Relaxed structures from a DFT study of Fe on Au's site at the 1/2⟨110⟩ 60° dislocation in Au (Fm-3m)

They can include metastable forms and reference structures, such as a clean host or a free molecule. Learned potentials proposed many of the starting structures, and made any amorphous part.

The defect in the dipole's cell (Au629Fe, net moment 3.1 μB), relaxed in PBEsol with the first 429 atoms held:
630
Lattice="43.9403 0 -0.7218 1.2405 28.2963 0.7132 0 0 8.6613" pbc="T T T"
Au 36.045 0.956 -0.277
Au 20.598 1.246 -0.286
Au 27.482 3.318 -0.309
Au 32.586 3.256 -0.284
Au 22.343 3.484 -0.265
Au 42.462 10.467 -0.264
Au 44.093 12.923 -0.321
Au 37.706 3.279 -0.156
Au 29.203 5.614 -0.243
Au 34.266 5.583 -0.192
Au 24.117 5.735 -0.234
Au 30.933 7.942 -0.177
Au 25.957 8.037 -0.189
Au 40.888 8.031 -0.162
Au 37.557 10.347 -0.157
Au 39.202 12.779 -0.186
Au 40.848 15.215 -0.201
Au 42.473 17.647 -0.219
Au 41.219 1.049 -0.068
Au 39.33 5.637 -0.109
Au 35.922 7.942 -0.146
Au 42.842 3.41 -0.025
Au 3.418 10.666 0.269
Au 1.867 8.208 0.388
Au 1.799 15.387 0.369
Au 20.11 27.293 0.397
Au 40.818 26.998 0.543
Au 42.774 22.468 0.58
Au 0.494 5.775 0.713
Au 44.384 24.811 0.692
Au 2.457 1.239 0.805
Au 4.097 3.591 0.917
Au 7.662 1.351 1.085
Au 30.035 3.273 1.136
Au 18.012 1.334 1.193
Au 12.848 1.4 1.218
Au 35.143 3.259 1.212
Au 24.919 3.391 1.15
Au 19.751 3.582 1.217
Au 31.735 5.588 1.218
Au 26.666 5.664 1.198
Au 21.545 5.822 1.233
Au 5.761 5.899 1.224
Au 43.357 8.107 1.224
Au 40.011 10.398 1.245
Au 41.647 12.837 1.196
Au 43.294 15.285 1.17
Au 38.634 0.983 1.28
Au 9.334 3.659 1.262
Au 14.542 3.7 1.284
Au 36.798 5.597 1.295
Au 16.305 5.97 1.303
Au 33.429 7.931 1.283
Au 28.44 7.978 1.257
Au 38.409 7.977 1.301
Au 23.492 8.119 1.263
Au 18.646 8.322 1.307
Au 41.597 20.023 1.274
Au 43.805 1.14 1.448
Au 40.27 3.332 1.357
Au 41.872 5.698 1.374
Au 11.007 5.981 1.366
Au 9.122 8.33 1.445
Au 13.89 8.419 1.369
Au 20.42 10.669 1.357
Au 15.572 10.831 1.417
Au 10.721 10.801 1.496
Au 12.356 13.234 1.533
Au 17.24 13.196 1.471
Au 18.917 15.545 1.533
Au 4.005 22.616 1.545
Au 2.067 27.171 1.468
Au 5.866 10.718 1.619
Au 7.485 13.149 1.627
Au 9.132 15.587 1.625
Au 14.023 15.634 1.564
Au 10.79 18.008 1.618
Au 15.715 18.008 1.606
Au 7.477 20.34 1.625
Au 12.456 20.394 1.639
Au 9.081 22.722 1.625
Au 5.604 24.982 1.56
Au 7.237 27.334 1.633
Au 4.296 8.295 1.67
Au 4.246 15.476 1.737
Au 5.88 17.917 1.686
Au 2.531 20.204 1.712
Au 17.445 20.357 1.665
Au 14.144 22.739 1.703
Au 10.732 25.063 1.705
Au 0.971 10.565 1.813
Au 2.598 13.026 1.765
Au 0.98 17.745 1.847
Au 15.841 25.058 1.786
Au 12.407 27.382 1.825
Au 17.54 27.356 1.858
Au 41.772 24.726 1.986
Au 43.414 27.073 2.108
Au 1.488 3.501 2.22
Au 3.093 5.848 2.314
Au 5.052 1.319 2.366
Au 36.045 0.956 2.61
Au 20.598 1.246 2.601
Au 10.262 1.38 2.627
Au 27.482 3.318 2.578
Au 32.586 3.256 2.603
Au 22.343 3.484 2.622
Au 6.723 3.623 2.591
Au 29.203 5.614 2.644
Au 42.462 10.467 2.623
Au 44.093 12.923 2.566
Au 44.024 20.101 2.555
Au 15.429 1.388 2.66
Au 37.706 3.279 2.731
Au 11.938 3.695 2.737
Au 17.148 3.66 2.698
Au 34.266 5.583 2.695
Au 24.117 5.735 2.653
Au 18.942 5.908 2.709
Au 30.933 7.942 2.711
Au 35.922 7.942 2.741
Au 25.957 8.037 2.698
Au 40.888 8.031 2.725
Au 21.054 8.219 2.725
Au 37.557 10.347 2.73
Au 39.202 12.779 2.701
Au 40.848 15.215 2.687
Au 42.473 17.647 2.668
Au 41.219 1.049 2.819
Au 39.33 5.637 2.779
Au 8.383 5.939 2.796
Au 13.651 5.997 2.784
Au 11.514 8.386 2.846
Au 16.263 8.397 2.781
Au 22.843 10.556 2.78
Au 17.998 10.77 2.828
Au 42.842 3.41 2.863
Au 13.146 10.839 2.897
Au 19.678 13.114 2.891
Au 14.798 13.238 2.943
Au 1.439 22.538 2.922
Au 3.031 24.902 2.941
Au 6.713 8.3 2.967
Au 8.297 10.752 2.992
Au 9.92 13.196 3.019
Au 11.576 15.624 3.033
Au 16.472 15.608 2.99
Au 18.173 17.963 3.049
Au 6.548 22.679 3.028
Au 4.653 27.264 2.984
Au 5.044 13.1 3.134
Au 6.69 15.538 3.118
Au 8.333 17.971 3.086
Au 13.252 18.023 3.052
Au 4.998 20.283 3.091
Au 9.963 20.378 3.069
Au 14.952 20.387 3.098
Au 11.613 22.74 3.112
Au 8.168 25.039 3.072
Au 3.418 10.666 3.156
Au 3.428 17.845 3.199
Au 16.676 22.719 3.165
Au 18.393 25.019 3.232
Au 13.289 25.069 3.204
Au 9.827 27.364 3.191
Au 1.867 8.208 3.275
Au 1.799 15.387 3.256
Au 20.11 27.293 3.284
Au 14.975 27.384 3.3
Au 40.818 26.998 3.43
Au 42.774 22.468 3.467
Au 0.494 5.775 3.6
Au 44.384 24.811 3.579
Au 2.457 1.239 3.692
Au 4.097 3.591 3.804
Au 7.662 1.351 3.972
Au 30.035 3.273 4.023
Au 24.919 3.391 4.037
Au 18.012 1.334 4.08
Au 12.848 1.4 4.105
Au 35.143 3.259 4.099
Au 19.751 3.582 4.104
Au 9.334 3.659 4.149
Au 31.735 5.588 4.105
Au 26.666 5.664 4.085
Au 21.545 5.822 4.12
Au 5.761 5.899 4.111
Au 28.44 7.978 4.144
Au 43.357 8.107 4.111
Au 40.011 10.398 4.132
Au 41.647 12.837 4.083
Au 43.294 15.285 4.057
Au 38.634 0.983 4.167
Au 40.27 3.332 4.244
Au 14.542 3.7 4.171
Au 36.798 5.597 4.182
Au 16.305 5.97 4.191
Au 33.429 7.931 4.17
Au 38.409 7.977 4.188
Au 23.492 8.119 4.15
Au 18.646 8.322 4.194
Au 20.42 10.669 4.245
Au 41.597 20.023 4.161
Au 43.805 1.14 4.335
Au 41.872 5.698 4.261
Au 11.007 5.981 4.253
Au 9.122 8.33 4.332
Au 13.89 8.419 4.257
Au 15.572 10.831 4.304
Au 10.721 10.801 4.383
Au 12.356 13.234 4.42
Au 17.24 13.196 4.358
Au 18.917 15.545 4.42
Au 4.005 22.616 4.433
Au 5.604 24.982 4.447
Au 2.067 27.171 4.355
Au 5.866 10.718 4.506
Au 7.485 13.149 4.514
Au 9.132 15.587 4.512
Au 14.023 15.634 4.451
Au 10.79 18.008 4.505
Au 15.715 18.008 4.493
Au 7.477 20.34 4.512
Au 12.456 20.394 4.526
Au 9.081 22.722 4.512
Au 7.237 27.334 4.52
Au 4.296 8.295 4.557
Au 4.246 15.476 4.624
Au 5.88 17.917 4.573
Au 2.531 20.204 4.599
Au 17.445 20.357 4.552
Au 14.144 22.739 4.59
Au 10.732 25.063 4.592
Au 0.971 10.565 4.7
Au 2.598 13.026 4.652
Au 0.98 17.745 4.734
Au 15.841 25.058 4.673
Au 12.407 27.382 4.712
Au 17.54 27.356 4.746
Au 41.772 24.726 4.873
Au 43.414 27.073 4.996
Au 1.488 3.501 5.107
Au 3.093 5.848 5.201
Au 5.052 1.319 5.253
Au 44.024 20.101 5.442
Au 36.045 0.956 5.497
Au 20.598 1.246 5.488
Au 10.262 1.38 5.514
Au 15.429 1.388 5.547
Au 27.482 3.318 5.465
Au 32.586 3.256 5.49
Au 22.343 3.484 5.51
Au 6.723 3.623 5.478
Au 29.203 5.614 5.531
Au 24.117 5.735 5.54
Au 42.462 10.467 5.51
Au 44.093 12.923 5.453
Au 37.706 3.279 5.618
Au 11.938 3.695 5.624
Au 17.148 3.66 5.586
Au 34.266 5.583 5.582
Au 18.942 5.908 5.596
Au 30.933 7.942 5.598
Au 35.922 7.942 5.628
Au 25.957 8.037 5.586
Au 40.888 8.031 5.612
Au 21.054 8.219 5.612
Au 37.557 10.347 5.617
Au 39.202 12.779 5.588
Au 40.848 15.215 5.574
Au 42.473 17.647 5.555
Au 41.219 1.049 5.706
Au 39.33 5.637 5.666
Au 8.383 5.94 5.683
Au 13.651 5.997 5.671
Au 11.514 8.386 5.733
Au 16.263 8.397 5.668
Au 22.843 10.556 5.667
Au 17.998 10.77 5.715
Au 42.842 3.41 5.75
Au 13.145 10.839 5.784
Au 19.678 13.114 5.778
Au 14.798 13.238 5.83
Au 1.439 22.538 5.809
Au 3.031 24.902 5.828
Au 6.713 8.3 5.855
Au 8.297 10.752 5.879
Au 9.92 13.196 5.906
Au 11.576 15.624 5.92
Au 16.472 15.608 5.877
Au 13.252 18.023 5.939
Au 18.173 17.963 5.936
Au 6.548 22.679 5.916
Au 4.653 27.264 5.871
Au 3.418 10.666 6.043
Au 5.044 13.1 6.021
Au 6.69 15.538 6.005
Au 8.333 17.971 5.973
Au 4.998 20.283 5.978
Au 9.963 20.378 5.956
Au 14.952 20.387 5.985
Au 11.613 22.74 5.999
Au 8.168 25.039 5.959
Au 1.799 15.387 6.143
Au 3.428 17.845 6.086
Au 16.676 22.719 6.052
Au 18.393 25.019 6.119
Au 13.289 25.069 6.091
Au 9.827 27.364 6.078
Au 1.867 8.208 6.162
Au 20.11 27.293 6.171
Au 14.975 27.384 6.187
Au 40.818 26.998 6.317
Au 42.774 22.468 6.354
Au 0.494 5.775 6.487
Au 44.384 24.811 6.466
Au 2.457 1.239 6.579
Au 4.097 3.591 6.692
Au 7.662 1.351 6.859
Au 30.035 3.273 6.91
Au 24.919 3.391 6.925
Au 43.294 15.285 6.944
Au 18.012 1.334 6.968
Au 12.848 1.4 6.992
Au 35.143 3.259 6.987
Au 19.751 3.582 6.991
Au 9.334 3.659 7.037
Au 31.735 5.588 6.992
Au 26.666 5.664 6.973
Au 21.545 5.822 7.007
Au 5.761 5.899 6.998
Au 28.44 7.978 7.031
Au 23.492 8.119 7.038
Au 43.357 8.107 6.999
Au 40.011 10.398 7.019
Au 41.647 12.837 6.971
Au 41.597 20.023 7.048
Au 38.634 0.983 7.053
Au 40.27 3.332 7.131
Au 14.542 3.7 7.058
Au 36.798 5.597 7.069
Au 41.872 5.698 7.149
Au 11.007 5.981 7.14
Au 16.305 5.97 7.078
Au 33.429 7.931 7.057
Au 38.409 7.977 7.075
Au 18.646 8.322 7.081
Au 13.89 8.419 7.144
Au 20.42 10.669 7.131
Au 43.805 1.14 7.223
Au 9.122 8.33 7.219
Au 15.572 10.831 7.191
Au 17.24 13.196 7.245
Au 2.067 27.171 7.242
Au 10.721 10.801 7.27
Au 12.356 13.234 7.307
Au 18.917 15.545 7.307
Au 14.023 15.634 7.338
Au 4.005 22.616 7.32
Au 5.604 24.982 7.334
Au 4.296 8.295 7.444
Au 5.866 10.718 7.393
Au 7.485 13.149 7.402
Au 9.132 15.587 7.399
Au 10.79 18.008 7.392
Au 15.715 18.008 7.38
Au 7.477 20.34 7.399
Au 12.456 20.394 7.413
Au 17.445 20.357 7.439
Au 9.081 22.722 7.399
Au 7.237 27.334 7.407
Au 2.598 13.026 7.539
Au 4.246 15.476 7.511
Au 5.88 17.917 7.461
Au 2.531 20.204 7.486
Au 14.144 22.739 7.477
Au 10.732 25.063 7.479
Au 0.971 10.565 7.586
Au 0.98 17.745 7.621
Au 15.841 25.058 7.56
Au 12.407 27.382 7.599
Au 17.54 27.356 7.633
Au 41.772 24.726 7.76
Au 43.414 27.073 7.883
Au 1.488 3.502 7.994
Au 5.052 1.319 8.14
Au 3.093 5.848 8.088
Au 44.024 20.101 8.33
Au 10.262 1.38 8.401
Au 15.429 1.388 8.434
Au 6.723 3.623 8.365
Au 11.938 3.695 8.511
Au 17.148 3.66 8.472
Au 18.942 5.908 8.483
Au 21.054 8.219 8.499
Au 8.383 5.939 8.569
Au 13.651 5.997 8.558
Au 11.514 8.386 8.62
Au 16.263 8.397 8.555
Au 22.843 10.556 8.554
Au 17.998 10.77 8.602
Au 6.713 8.3 8.741
Au 13.146 10.839 8.671
Au 19.678 13.114 8.665
Au 14.798 13.238 8.717
Au 1.439 22.538 8.695
Au 3.031 24.902 8.715
Au 8.297 10.752 8.766
Au 9.92 13.196 8.793
Au 11.576 15.624 8.807
Au 16.472 15.608 8.764
Au 13.252 18.023 8.826
Au 18.173 17.963 8.823
Au 9.963 20.378 8.843
Au 6.548 22.679 8.802
Au 8.168 25.039 8.846
Au 4.653 27.264 8.757
Au 5.044 13.1 8.908
Au 6.69 15.538 8.892
Au 8.333 17.971 8.86
Au 4.998 20.283 8.865
Au 14.952 20.387 8.872
Au 11.613 22.74 8.886
Au 16.676 22.719 8.939
Au 3.428 17.845 8.973
Au 18.393 25.019 9.006
Au 13.289 25.069 8.977
Au 9.827 27.364 8.965
Au 14.975 27.384 9.074
Au 30.896 0.941 -0.378
Au 25.767 1.043 -0.358
Au 32.637 10.307 -0.127
Au 27.72 10.379 -0.125
Au 29.42 12.735 -0.064
Au 34.315 12.701 -0.104
Au 35.972 15.127 -0.089
Au 37.595 17.57 -0.059
Au 24.542 12.9 -0.036
Au 31.093 15.107 -0.014
Au 26.222 15.252 0.036
Au 32.758 17.486 0.03
Au 39.173 20.022 -0.028
Au 21.355 15.455 0.074
Au 27.921 17.628 0.096
Au 23.058 17.797 0.145
Fe 29.648 19.908 0.143
Au 34.358 19.94 0.086
Au 32.211 22.345 0.147
Au 37.487 22.38 0.126
Au 24.871 20.134 0.196
Au 19.936 20.303 0.223
Au 26.915 22.448 0.212
Au 28.735 24.645 0.225
Au 33.923 24.629 0.188
Au 21.757 22.606 0.271
Au 39.147 24.696 0.319
Au 23.529 24.862 0.302
Au 30.44 26.936 0.265
Au 35.604 26.94 0.291
Au 25.277 27.097 0.323
Au 33.464 0.94 1.093
Au 28.333 0.976 1.066
Au 23.186 1.142 1.117
Au 30.174 10.328 1.317
Au 35.099 10.315 1.308
Au 25.276 10.457 1.323
Au 36.76 12.734 1.305
Au 38.407 15.17 1.305
Au 40.025 17.602 1.317
Au 31.867 12.701 1.363
Au 26.978 12.807 1.391
Au 22.111 13.008 1.426
Au 33.535 15.093 1.398
Au 35.174 17.524 1.436
Au 28.655 15.164 1.451
Au 23.787 15.347 1.5
Au 30.316 17.547 1.495
Au 31.948 19.922 1.526
Au 36.757 19.992 1.49
Au 25.485 17.69 1.566
Au 20.621 17.891 1.6
Au 27.319 20.035 1.582
Au 29.561 22.271 1.578
Au 34.862 22.344 1.563
Au 31.307 24.613 1.648
Au 22.413 20.226 1.658
Au 40.108 22.418 1.682
Au 24.323 22.523 1.692
Au 19.212 22.673 1.725
Au 36.535 24.662 1.657
Au 26.121 24.761 1.709
Au 33.015 26.92 1.704
Au 27.866 26.992 1.732
Au 20.954 24.951 1.774
Au 38.206 26.968 1.827
Au 22.69 27.201 1.807
Au 30.896 0.942 2.508
Au 25.765 1.045 2.528
Au 32.637 10.305 2.759
Au 27.719 10.378 2.761
Au 29.42 12.736 2.821
Au 34.315 12.701 2.783
Au 35.972 15.126 2.799
Au 37.595 17.571 2.829
Au 24.541 12.896 2.851
Au 31.092 15.106 2.868
Au 26.216 15.233 2.921
Au 32.741 17.499 2.913
Au 39.175 20.022 2.857
Au 21.354 15.455 2.961
Au 27.893 17.566 2.989
Au 23.057 17.795 3.03
Au 29.641 19.91 3.009
Au 34.356 19.939 2.966
Au 32.219 22.327 3.036
Au 37.486 22.38 3.014
Au 24.866 20.13 3.077
Au 19.934 20.301 3.109
Au 26.923 22.424 3.098
Au 28.727 24.648 3.106
Au 33.927 24.627 3.075
Au 21.758 22.604 3.158
Au 39.146 24.696 3.207
Au 23.529 24.861 3.19
Au 30.437 26.937 3.151
Au 35.604 26.94 3.178
Au 25.277 27.095 3.212
Au 33.464 0.94 3.98
Au 28.332 0.975 3.952
Au 23.186 1.143 4.004
Au 30.175 10.327 4.203
Au 35.099 10.314 4.195
Au 25.275 10.454 4.211
Au 31.867 12.697 4.249
Au 36.759 12.733 4.192
Au 38.408 15.17 4.191
Au 40.026 17.602 4.204
Au 26.976 12.797 4.28
Au 22.11 13.007 4.314
Au 28.654 15.138 4.343
Au 33.531 15.097 4.282
Au 35.165 17.526 4.321
Au 23.786 15.344 4.387
Au 30.322 17.495 4.401
Au 31.996 19.907 4.449
Au 36.76 19.991 4.376
Au 25.475 17.683 4.456
Au 20.623 17.891 4.488
Au 27.267 20.017 4.499
Au 22.408 20.225 4.546
Au 29.561 22.338 4.502
Au 34.862 22.339 4.45
Au 31.318 24.619 4.53
Au 36.534 24.661 4.544
Au 40.109 22.418 4.569
Au 24.325 22.518 4.577
Au 19.211 22.673 4.611
Au 26.126 24.756 4.593
Au 33.016 26.922 4.592
Au 27.863 26.996 4.62
Au 20.953 24.951 4.661
Au 38.205 26.967 4.714
Au 22.689 27.202 4.694
Au 30.896 0.941 5.396
Au 25.766 1.045 5.417
Au 32.637 10.304 5.647
Au 27.719 10.376 5.649
Au 29.42 12.729 5.711
Au 34.314 12.702 5.669
Au 24.541 12.896 5.739
Au 35.971 15.126 5.684
Au 37.594 17.571 5.712
Au 39.174 20.023 5.747
Au 31.093 15.099 5.764
Au 26.216 15.234 5.811
Au 21.355 15.455 5.849
Au 32.743 17.494 5.811
Au 27.896 17.567 5.869
Au 23.058 17.797 5.921
Au 29.637 19.917 5.933
Au 34.359 19.938 5.868
Au 32.22 22.327 5.92
Au 37.486 22.38 5.9
Au 24.87 20.133 5.977
Au 19.934 20.302 5.999
Au 26.921 22.427 5.983
Au 21.758 22.605 6.044
Au 28.728 24.644 6.004
Au 33.927 24.628 5.963
Au 30.436 26.935 6.039
Au 39.147 24.696 6.094
Au 23.529 24.861 6.075
Au 35.604 26.94 6.065
Au 25.277 27.096 6.096
Au 28.333 0.975 6.84
Au 33.464 0.94 6.867
Au 23.186 1.142 6.891
Au 30.175 10.326 7.092
Au 35.099 10.315 7.082
Au 25.276 10.456 7.098
Au 31.867 12.699 7.137
Au 36.759 12.734 7.079
Au 38.407 15.17 7.078
Au 40.025 17.602 7.09
Au 26.977 12.803 7.169
Au 22.111 13.009 7.201
Au 33.536 15.093 7.169
Au 28.654 15.154 7.234
Au 35.174 17.523 7.206
Au 23.789 15.349 7.275
Au 30.318 17.535 7.306
Au 25.488 17.694 7.346
Au 36.758 19.992 7.263
Au 34.862 22.344 7.338
Au 20.621 17.891 7.375
Au 31.948 19.923 7.372
Au 27.325 20.047 7.417
Au 22.414 20.226 7.433
Au 29.556 22.271 7.422
Au 31.306 24.613 7.412
Au 36.535 24.661 7.431
Au 40.109 22.418 7.456
Au 24.322 22.523 7.464
Au 19.211 22.673 7.498
Au 26.12 24.763 7.478
Au 20.954 24.951 7.548
Au 33.015 26.92 7.478
Au 27.866 26.99 7.507
Au 38.206 26.968 7.601
Au 22.689 27.202 7.58
